DFT results

rev-vdW-DF2 predicts that hexagonal Al2 S1 Se1 (space group P-6m2, #187) has an enthalpy of formation of -0.87 eV per atom.